Simulation summary

compound & symmetry & functional & result \\
\hline
BaBeAlI7 & P1 & HSE06 & calculated direct gap E$_{g}$^dir 4.01 eV; calculated E$_{g}$^SOC 3.84 eV \\
Na3 S3 Sb1 Se1 & R3m, No. 160 & a calculation of effective masses (r²SCAN on HSE06's structure, without spin-orbit coupling) & minimum eigenvalue of the hole effective-mass tensor 1.10 m0; maximum eigenvalue of the hole effective-mass tensor 1.76 m0; separation ΔE between the top valence band and the next lower band at the hole band edge 0.00 eV; minimum same-k energy spacing from the lowest conduction band to the next near the conduction band minimum in r²SCAN 1.91 eV; smallest separation ΔE$_{min}$ to the next band for near-edge hole states 0.00 eV; energy separation between the CBM and the opposite-spin conduction band edge 0.00 eV \\